Q: What does PBEsol on HSE06 geometries give for a boron atom occupying an aluminum lattice site next to an yttrium atom occupying an aluminum lattice site (BAl–YAl) in w-aluminum nitride (charge +1, spin 1/2, about Cs symmetry, nucleus: N with 3 Al at 1.91 to 1.94 Å and 1 Y at 2.96 Å, with the most spin)?
A: The ¹⁴N Fermi contact hyperfine constant is 18.0 MHz, the dipolar hyperfine coupling T of ¹⁴N (A∥ = A_iso + 2T) is 30.5 MHz, the C_Q(¹⁴N) is 4.59 MHz and the spin-up minus spin-down electron count in the atom's Voronoi cell is 0.677 electrons.

Q: What does r²SCAN give for a hafnium atom occupying an aluminum lattice site next to an oxygen self-interstitial (Hf_Al–O_i) in α-aluminium oxide (R-3c) (C1 geometry, q = -1)?
A: The average O–Al bond length (2 bonds of the defect O, 80-site supercell, single k-point) is 1.898 Å and the net spin magnetic moment is 0 Bohr magnetons.

Task: estimate the HSE06 on r2SCAN geometries result for a Ga atom (bonded to 5 O at 1.83 to 2.24 Å) in amorphous gallium-zinc oxide (1:2 Ga:Zn) (quenched structure 4, no defects) (remark: such values missed their lab check; a learned potential made the glass).
Answer: quadrupole interaction constant C_Q of the ⁷¹Ga nucleus 22.6 MHz

Task: estimate the LAK on r2SCAN geometries result for an O atom (bonded to 4 In; 3.70 Å from the defect) at an O vacancy holding one H (charge +1; as H on metal; the missing O was bonded to 3 In and 1 Zn; nearest metals In at 2.3 Å, In at 2.4 Å, In at 2.4 Å, Zn at 2.7 Å and In at 2.9 Å) in amorphous In-Zn oxide (In:Zn = 2:1) (remark: such values missed their lab check; a learned potential made the glass; the structure isn't a minimum in HSE06; includes a lasting rearrangement of the glass).
Answer: ¹⁷O QCC (C_Q) 1.84 MHz

Task: estimate the r²SCAN result for an O atom (bonded to 1 In, 1 Ga and 2 Zn; 3.04 Å from the defect) at an O vacancy holding one H (charge +1; as H on metal; the missing O was bonded to 1 Ga and 2 Zn; nearest metals Zn at 1.8 Å, Ga at 1.8 Å, Ga at 2.8 Å, Zn at 2.9 Å and Zn at 3.4 Å) in amorphous In-Ga-Zn oxide (In:Ga:Zn = 1:3:6) (remark: such values missed their lab check; a learned potential made the glass).
Answer: ¹⁷O QCC (C_Q) 1.58 MHz and electric field gradient asymmetry parameter 0.40

Task: estimate the HSE06 on r2SCAN+rVV10 geometries result for layered hexagonal AlN alloyed with Sr and Zr (12.5% and 12.5% of the cation sublattice, respectively), flat layers imposed (fully relaxed, single Al36Sr6Zr6N48 SQS) (remark: this method missed its lab check).
Answer: calculated E_g (counting any defect levels) 2.9 eV

Task: estimate the DD-r2SCAN result for a beryllium atom occupying an indium lattice site next to a vacant phosphorus site (BeIn–VP) in cubic indium(III) phosphide (F-43m) (lowest-energy structure taken separately for each charge).
Answer: lowest of the three principal elastic dipole components, charge +2, Fermi level pinned to the VBM (positive = lattice dilation) 0.3 eV, elastic dipole tensor, middle principal component, q = +2, E_F at VBM, positive if the defect expands the lattice 0.3 eV and maximum principal elastic dipole, charge +2, E_F − E_VBM = 0 (positive for expansion) 4.2 eV

Task: estimate the DD-PBE0 result for hydrogen interstitial in melt-quenched amorphous InGaZnO4 (3 K/ps) (168-atom model no. 6) (remark: a learned potential made the glass; the activation energy is too high, to judge by measurements).
Answer: long-range migration enthalpy E_m from the ground-state site, q = +1 1.35 eV

Q: What does r2SCAN+rVV10//rev-vdW-DF2 give for the reaction RhF5* → RhF4* + F* on Si-terminated MnP-type RhSi(011) (axes b < a < c) precovered with 7.6 F per nm² (1.58 nm² cell) (remark: this method puts whole depositions too far uphill; the surface itself rearranges; the layer rearranges into a higher form than its reference, and a lower one may exist; an adsorbed state may be short-lived; the search may have missed a lower arrangement of the layer)?
A: The reaction energy relative to isolated adsorbed species, without coadsorbate interactions is -3.59 eV.

Task: estimate the r2SCAN+rVV10//rev-vdW-DF2 result for Ir(CH2CHCH2)(CO)3* → Ir(CH2CCH2)(CO)3* + H* on Ir(111) already carrying 7.4 × 10¹⁴ O adatoms/cm² (lateral cell area: 1.61 nm²) (remark: the same calculation in rev-vdW-DF2 missed its lab check on clean surfaces' barriers; the barrier may be far too high, as the path may not begin at the reactant's lowest pose).
Answer: TS energy vs. gas-phase reactant -2.49 eV and TS energy shift, covered minus clean surface, gas-referenced 1.68 eV

Task: estimate the r2SCAN+rVV10 result for the K adatom defect in free-standing monolayer GaSe (remark: depends on the cell's size; such values missed their lab check).
Answer: (−/0) thermodynamic transition level above the valence band edge 2.27 eV, (−/0) thermodynamic transition level below the conduction band edge 0.32 eV and ε(0/-1) − E_vac -3.81 eV

Q: What does PBEsol give for the band of the antisymmetric C-H stretch of CH3 bonded to Si (2 modes per cell) at the reacting site after the step SiH3CH3(g) → SiH2CH3* + H* (at the two atoms of one dimer (bare Si and bare Si)) on clean Si0.25Ge0.75(001)-2×1 (A_cell = 2.5 nm²) (remark: not checked against measurements; the product may have lower forms; rough, from few k-points)?
A: The I_IR per cell (in-plane, x + y) is 3.4 km/mol.

Q: What does DD-r2SCAN give for Au on Mg's site in MgO (Fm-3m) (net spin 1 μB at charge 0 and 0 μB at charge -1) (remark: such values missed their lab check)?
A: The ΔE_rel at q = 0, initial geometry q = -1 is 1.43 eV, the dimensionless Huang–Rhys coupling constant S for the defect relaxing in charge state 0 from its charge -1 geometry is 23, the 1D effective phonon energy ħΩ, charge 0, 0/-1 CCD is 55 meV, the ΔE_rel at q = -1, initial geometry q = 0 is 1.53 eV, the dimensionless Huang–Rhys coupling constant S for the defect relaxing in charge state -1 from its charge 0 geometry is 25 and the 1D effective phonon energy ħΩ, charge -1, 0/-1 CCD is 55 meV.

Task: estimate the ωB97M-V/SMD//B3LYP-D4 result for the aqueous reaction H3PO4 + H8O13Si8 (SMILES O[Si]12O[SiH]3O[SiH]4O[SiH]5O[SiH](O3)O[SiH](O[SiH](O5)O[SiH](O4)O1)O2) → H2O + H9O16PSi8 (SMILES O=P(O)(O)O[Si]12O[SiH]3O[SiH]4O[SiH]5O[SiH](O3)O[SiH](O[SiH](O5)O[SiH](O4)O1)O2) (purely implicit solvation in pure water, undissociated molecules at 1 M) (remark: checked against only a few measurements).
Answer: ΔG at 25 °C 15.8 kJ/mol and electronic reaction energy -7.2 kJ/mol

Task: estimate the r²SCAN result for an O atom (bonded to 3 In and 1 Ga at 2.01 to 2.27 Å) in amorphous indium-gallium oxide (1:5 In:Ga) (quenched structure 8, no defects) (remark: such values missed their lab check; a learned potential made the glass).
Answer: ¹⁷O QCC (C_Q) 2.84 MHz and electric field gradient asymmetry parameter 0.49

Q: What does PBE0-D3(BJ) on r2SCAN+rVV10 geometries give for the reaction Ti-O + H2 → Ti-H + H-O of one molecule with one Ti-O bond in amorphous SrTiO3 network (for cleavage of an individual 1.98 Å Ti–O bond chosen for a low-lying transition state, target Ti bearing 5 O, departing O shared by 3 Ti and 1 Sr at 96°, 107° and 156° to that bond) (remark: a learned potential made the glass)?
A: The calculated supercell bandgap at the Γ point prior to insertion of the molecule is 5.65 eV and the calculated band gap E_g of the simulation cell (Γ point, pre-reactive complex) is 5.64 eV.

Q: What does rev-vdW-DF2 give for Br loss from NbBr5* to give NbBr4* and Br* on the Si-terminated (10-12) facet of NbSi2 already carrying 16.9 Nb adatoms per nm² (lateral cell area: 1.53 nm²) (remark: this method missed its lab check on clean surfaces' barriers; the surface itself rearranges; counts from the reactant's rearranged layer; the layer is metastable; only an estimate, as no saddle converged; the top lies below the separated reactants or products)?
A: The TS energy vs. gas-phase reactant is -6.70 eV.

Q: What does rev-vdW-DF2 give for the band of the twist of NH2 bonded to two Ru (2 modes per cell) at the reacting site after the step N2H4 → NH2* + NH2* (N2H4 dissociates at its N-N bond) on clean (0001) surface of ruthenium (A_cell = 1.0 nm²) (remark: not checked against measurements; the product may have lower forms)?
A: The integrated IR absorption intensity per cell, polarised along the surface normal is 0.0 km/mol.

Q: What does RPBE//rev-vdW-DF2 give for SiH2SiH2(ads) on the mixed Sc–Si termination of ScSi(010) (unit cell edges c < a < b) (remark: the same calculation in rev-vdW-DF2 missed its lab check)?
A: The energy of formation from SiH4(g) and H2(g) is -0.94 eV.

Task: estimate the r²SCAN result for a beryllium atom occupying a silicon lattice site next to an interstitial oxygen atom (Be_Si–O_i) in 4H-silicon carbide (P63mc) (4H polytype, charge -2, on the Si site with 4 C at 1.89 to 1.90 Å, atom: Be with 1 O at 1.53 Å and 3 C at 1.86 to 1.87 Å, part of the defect).
Answer: net Bader charge on Be in the ground state 1.65 e

Q: What does r²SCAN give for GaAlAs2 (space group P-4m2) in which C replaces 1.56% of the As atoms (3.4×10²⁰ cm⁻³) (ordered alloy, periodically repeated neutral dopants, lattice constants fixed at the undoped r2SCAN values, no SOC) (remark: the same calculation in HSE06 missed its lab check)?
A: The energy upshift ΔE of the fundamental absorption edge is 0.101 eV, the hole optical effective mass is 0.476 m_e and the ω_p (unscreened) is 0.996 eV.

Task: estimate the PBEsol on rescaled r2SCAN geometries result for an interstitial iodine atom (I_i) in titanium disilicide (Fddd) (most stable configuration, I on the site of a displaced Si atom, 5 Ti and 10 Si neighboring I, host Si left off lattice positions, I from HI with H2 evolution) (remark: not checked against measurements; the small cell strains the interstitial, raising its energy).
Answer: energy of solution ΔE_sol (ZPE not included) 4.55 eV and zero-point-corrected dissolution energy (zero-point term from r²SCAN) 4.57 eV

Q: What does LAK on r2SCAN geometries give for an O atom (bonded to 2 Ga and 2 Zn; to 2 Ga and 1 Zn without the defect; 3.09 Å from the defect) at interstitial H (charge -1; as a hydroxyl; nearest metals Ga at 2.5 Å, Ga at 2.6 Å, Zn at 2.6 Å, Zn at 2.9 Å and Zn at 3.4 Å) in amorphous gallium-zinc oxide (1:1 Ga:Zn) (remark: such values missed their lab check; a learned potential made the glass; metals trap two of the electrons; includes a lasting rearrangement of the glass)?
A: The ¹⁷O QCC (C_Q) is 1.54 MHz.

Q: What does PBEsol give for the band of the Si-O stretch of OH bonded to Si (one mode per cell) at the reacting site after the step O-H* + SiMe3(NMe2) → O-SiMe3* + HNMe2 on β-Si3N4(0001) with 6.0 OH and 6.0 NH per nm² (1.5 nm² cell) (remark: not checked against measurements; the product may have lower forms)?
A: The integrated IR absorption intensity per cell, polarised along the surface normal is 29 km/mol.